With DFT (r2SCAN), we obtain for a Ga atom (bonded to 4 O; 3.34 Å from the defect) at an O vacancy holding one H (charge -1; as H on metal; the missing O was bonded to 2 In and 1 Zn; nearest metals In at 1.9 Å, In at 2.0 Å, In at 2.6 Å, Ga at 3.2 Å and Ga at 3.3 Å) in amorphous InGaZnO4 generated with a cooling rate of 270 K/ps (remark: such values missed their lab check; a learned potential made the glass; metals trap two of the electrons, and in HSE06 such forms are almost never as stable as charge +1; includes a lasting rearrangement of the glass) a NQCC C_Q for Ga-71 of 21.7 MHz and a η_Q of 0.56.
With PBE0-D3(BJ)//ωB97X-D3(BJ), we obtain for the gas-phase dissociative electron attachment e⁻ + GeMe2(SiH3) → GeMe2 + SiH3⁻ (remark: not checked against measurements; a structure keeps a stray imaginary mode) a thermochemical reaction threshold ΔE(0 K) of 0.69 eV.
With r2SCAN on r2SCAN+rVV10 geometries, we obtain for a surface O atom (bonded to 3 Ti, and to B of the adsorbate; level with the adsorbate-free surface's top heavy atom) beside intact adsorbed BF3 on (111) face of TiN with a full O adlayer, one-third H-capped, occupying the positions of the missing next N layer (at a coverage of 1.08/nm²) (remark: an idealized termination) a Bader charge on O in the ground state of -1.43 e and a Bader charge on core-ionised O, counting the hole's positive charge of -0.89 e.
With hybrid DFT (HSE06), we obtain for C on Al's site next to a vacancy of Al in α-Al2O3 (space group R-3c) (charge -1, spin 1/2, about C1 symmetry, nucleus: O with 4 Al at 1.86 to 2.05 Å, 2.32 Å from the atom with the most spin) an oxygen-17 hyperfine interaction tensor eigenvalue closest to zero of -5.18 MHz, a ¹⁷O A-tensor eigenvalue of intermediate magnitude of -5.23 MHz, a ¹⁷O A-tensor eigenvalue of largest magnitude of -69.1 MHz and a core correction A_1c to the ¹⁷O Fermi-contact hyperfine coupling of 17.4 MHz.
With transition-state theory on rev-vdW-DF2//r2SCAN+rVV10, we obtain for the reaction [C5H7O2]* + Hf(OiPr)4 → OiPr* + [C5H7O2]Hf(OiPr)3* (Hf(OiPr)4 = tetraisopropoxohafnium) at a full inhibitor layer of acetylacetone (enol) (bound by Hacac → C5H7O2* + ½ H2; 2.7 per nm²) on bare Cu(111) slab (cell footprint 1.48 nm², gas pressure set to 10 Pa) (remark: not checked against measurements; a product has no bond to the surface, and might desorb; an unconfirmed saddle; the product can fall back, so it assumes a further step that takes 1 s; with estimated vibrations) a log10 of the site-normalised net rate (s⁻¹) at 150 °C, parallel reactions not considered of -5.2, a log10 of the site-normalised net rate (s⁻¹) at 250 °C, parallel reactions not considered of -7.0 and a log10 of the site-normalised net rate (s⁻¹) at 350 °C, parallel reactions not considered of -8.4.
Calculations on the reaction MoO2Cl2 → MoO2Cl* + Cl* at a full inhibitor layer of acetic acid (bound by AcOH → C2H3O2* + ½ H2; 7.6 per nm²) on bare Ru(0001) slab (in-plane cell area 1.57 nm²) with optB88-vdW//r2SCAN+rVV10 (remark: not checked against measurements; the adsorbed precursor is ionized, so this holds only at about one per cell; the inhibitors move aside, over an unknown barrier) yield a barrier height measured from the adsorbed state of 1.61 eV.
Calculations on ScPt2Si (space group Cmcm) (cell edges ordered a < c < b) with DFT (r2SCAN) yield an a-axis lattice constant of 3.703 Å, a b-axis lattice constant of 9.838 Å and a c lattice constant of 6.972 Å.
With DFT (r2SCAN), we obtain for elemental rhodium (space group Fm-3m) (under uniaxial strain perpendicular to (111), in-plane lattice parameters fixed) (remark: run without spin, though a magnetic state lies lower at the highest stress; past the first instability in r2SCAN) an in-plane normal stress in the [1-10] direction at the highest stress (tensile positive, compressive negative) of 15.8 GPa, an in-plane normal stress perpendicular to [1-10] at maximum stress (tension positive) of 15.8 GPa, a smallest rhodium–rhodium separation at maximum stress between atoms that were neighbours at zero strain of 2.69 Å and a longest Rh–Rh bond length at peak stress (bonds as defined in the unstrained crystal) of 3.07 Å.
With DFT (r2SCAN), we obtain for a self-supporting film (orientation (110), thickness 1.21 nm) of nickel monoaluminide (space group Pm-3m) (6-atomic-layer slab, ordered F adsorption on the top side at a coverage of 8.6 × 10¹⁴ atoms/cm²) an electronic density of states D(E_F) per atom of the conducting material of 0.509 states/(eV atom).
Calculations on the reaction O-H* + Hf(MeCp)2Me2 → O-Hf(MeCp)2Me* + CH4 (Hf(MeCp)2Me2 = dimethylbis(methylcyclopentadienyl)hafnium) on amorphous HfO2 with 6.7 OH/nm² (cell footprint 1.19 nm², gas pressure set to 10 Pa) with transition-state theory on ωB97M-V//r2SCAN+rVV10 (remark: r2SCAN+rVV10 missed its lab check on sticking probabilities; a higher saddle may lie on the way; an approximate top, which may be no true saddle; crowded by its periodic images; one patch of a glass that a learned potential made) yield an Arrhenius E_a of the reaction from the adsorbed state at 250 °C of 1.06 eV and a log10 of the rate constant from the adsorbed state in s⁻¹ at 250 °C of 0.8.
With HSE06-D3(BJ)//r2SCAN+rVV10 with a CCSD(T) cluster correction, we obtain for the etch step (*N)2(*NH)Ge(NH2) + HF(g) + H2O(g) → (*N)2(*NH)GeF + H2O(g) + NH3(g) (HF replacing NH2, with H2O as the proton's relay; Ge in place of the reacting Si atom) on β-Si3N4(0001) with surface group densities of 6.0 nm⁻² for NH2 and 6.0 nm⁻² for NH (A_cell = 1.50 nm²) (remark: r2SCAN+rVV10 missed its lab check on barriers) a barrier height ΔE‡ above the adsorbed pre-reaction complex of 0.92 eV, a saddle-point energy relative to the separated-reactant asymptote of -0.26 eV, a transition-state energy relative to the adsorbed products of 0.97 eV and an overall activation energy (maximum energy rise from any state to any later state, desorption included) of 0.92 eV.
With ωB97M-V//ωB97X-D3(BJ), we obtain for the gas-phase dissociation BCl3(NCMe) → BCl3 + MeCN (NCMe: acetonitrile) (remark: not checked against measurements) a BDE at 0 K of 0.31 eV.
Calculations on the reaction P=O + NH3 → P(NH2)-OH of one molecule with one P=O bond in Si32P4O74 model of phosphosilicate glass with one phosphorus atom per eight silicon atoms (attack on P at one representative 1.46 Å double bond whose O is attached to 1 P, with P–O distances of 1.46, 1.55, 1.57 and 1.58 Å around the attacked atom) with rev-vdW-DF2 on r2SCAN+rVV10 geometries (remark: barely checked against measurements; the glass is a bond-switching model; other bonds change too; probably about 0.2 eV too low, to judge by coupled cluster on molecules; includes the molecule's move from another atom, where it may react more easily) yield an E_act with respect to the molecule's most favorable state next to the bond of 1.48 eV.
With binary-encounter-Bethe (BEB) theory on Hartree-Fock orbitals with an ωB97M-V threshold, we obtain for gaseous C6F14 (name: perfluorohexane) (remark: its ionization threshold is unsure) a total electron-impact ionization cross section at the peak of 19.9 Å².
Calculations on a 5-layer stack of WSe2 in AbA CaC BcB CbC BcB stacking (site order: bottom to top, uppercase = anion) with optB86b-vdW (remark: not checked against measurements) yield an in-plane lattice constant held at the single-layer value of 3.297 Å, a binding energy per interface between layers of 25.13 meV/Å^2, an electrostatic potential offset between vacuum plateaus (top minus bottom) of 101.5 mV and an out-of-plane polarization P_2D (positive upward) of 0.899 pC/m.
Calculations on an adatom of N on free-standing monolayer 1T-SnS2 with hybrid DFT (HSE06) (remark: the same atoms are lower as another defect; not checked against measurements) yield a binding energy of the free neutral atom to the sheet (positive if bound) of 1.93 eV.